[scalar-relativistic CCSD(T)] Fe–As pair (neutral atoms, isolated), lowest electronic state found, relative to the separate atoms (remark: not checked against measurements): interaction energy ΔE_int at 1.6 Å = 4.753 eV, interaction energy ΔE_int at 1.8 Å = 0.791 eV, interaction energy ΔE_int at 2 Å = -0.693 eV
[DFT (r2SCAN)] silicon at a Σ = 17 (410)[001] symmetrical tilt boundary in an fcc copper bicrystal, one solute atom per 0.79 nm² (remark: only its sign was checked against measurements): Rice-Wang strengthening energy per solute atom (positive = strengthening, negative = embrittling), solute in its most stable site on either fracture surface = -0.13 eV, segregation-induced change in ideal work of fracture per unit area, solute at its most stable site on either fracture surface = -0.03 J/m2